MoO₂Cl₂ on Cl/Mo(110) at an Cl precoverage of 8.0 atoms/nm², 1.12 nm² surface supercell by rev-vdW-DF2 (remark: the layer rearranges into a higher form than its reference, and a lower one may exist) -> minimum Mo-Mo bond length between adsorbate and surface 2.54 angstrom, shortest Cl-Mo distance (adsorbate Cl, surface Mo) 2.67 angstrom, shortest O-Mo distance (adsorbate O, surface Mo) 2.03 angstrom, longest molybdenum-chlorine bond length in the adsorbate 2.51 angstrom, longest molybdenum-oxygen bond length in the adsorbate 2.13 angstrom
Mo(NH3)Cl5 adsorbed on Mo/N-terminated β-Mo2N(001) by rev-vdW-DF2 (remark: some starts fell apart, so it may be short-lived) -> minimum Mo-Mo bond length between adsorbate and surface 2.92 angstrom, shortest Cl-Mo distance (adsorbate Cl, surface Mo) 2.44 angstrom, longest molybdenum-chlorine bond length in the adsorbate 2.55 angstrom, d(Mo–N) in the adsorbate 2.27 angstrom